PBE predicts that a neutral Ir-on-I antisite in La2Ir2I (space group P63/mmc) (30-atom cell) (remark: doubtful: the average over energy may be far from the value at the Fermi level itself, and can even change the other way) has a density of states within about 0.4 eV of the Fermi energy of 0.601 states/eV per atom. PBEsol gives Cd substituting for Tl in TlIn (space group R-3m) (25% Cd) a density of states within about 0.4 eV of the Fermi energy of 0.433 states/eV per atom. LDA predicts that Pb$_{In}$ (site 2 of 2) in ordered In$_{0.5}$Ga$_{0.5}$As$_{0.25}$Sb$_{0.75}$ (space group R3m) (1 in 8) has a density of states within about 0.4 eV of the Fermi energy of 0.116 states/eV per atom. LDA gives NbSSe (space group P-6m2) (remark: doubtful) a density of states within about 0.4 eV of the Fermi energy of 0.704 states/eV per atom. PBE gives Cu2Sb-type diiron arsenide a density of states within about 0.4 eV of the Fermi energy of 0.981 states/eV per atom, a spin polarisation of the electronic states near the Fermi level of -53.48 % and a maximum spin magnetic moment on a single atom of 2.496 μB. As measured, it has an ordered moment of 1.28 μB (Cu2Sb type, for Fe, site M(I)). PBE predicts that a neutral Si vacancy (site 2 of 4) in PbGeSi4 (space group P3m1) (24-atom cell) has a density of states within about 0.4 eV of the Fermi energy of 0.254 states/eV per atom. LDA gives TaTiSi$_2$ (space group Pmmm) a density of states within about 0.4 eV of the Fermi energy of 0.542 states/eV per atom. r2SCAN gives neutral V$_{P}$ (site 3 of 4) in Hf$_3$Si$_3$P$_8$ (space group Imm2) (28-atom cell) a density of states within about 0.4 eV of the Fermi energy of 0.311 states/eV per atom. r2SCAN gives ordered Hf$_{0.5}$Zr$_{0.5}$C (space group P4/mmm) a density of states within about 0.4 eV of the Fermi energy of 0.129 states/eV per atom, a VRH shear modulus G of 183.1 GPa, a Hill Young's modulus E$_H$ of 437.3 GPa and an E$_{mix}$ (ref. HfC and ZrC, both Fm-3m) of 4.487 meV/atom. PBE gives W$_{Hf}$ (6-fold site) in Hf$_2$Zr$_2$N$_3$ (space group R3m) (1 in 8) (remark: doubtful) a density of states within about 0.4 eV of the Fermi energy of 0.492 states/eV per atom. LAK predicts that palladium silicide (space group Pnma) has a density of states within about 0.4 eV of the Fermi energy of 0.182 states/eV per atom. PBE gives Pt3SiGe (space group Cmcm) a density of states within about 0.4 eV of the Fermi energy of 0.387 states/eV per atom and an E$_{mix}$ (ref. Pt$_3$Ge$_2$ and Pt$_3$Si$_2$, both Cmcm) of -15.18 meV/atom.